Simulation summary

Al diffusion along the Σ11 (113)[1-10] symmetric tilt grain boundary in fcc Rh
functional: RPBE
remark: the same calculation in r2SCAN missed its lab check
solute segregation energy from the preferred site in bulk rhodium (negative for binding): -0.10 eV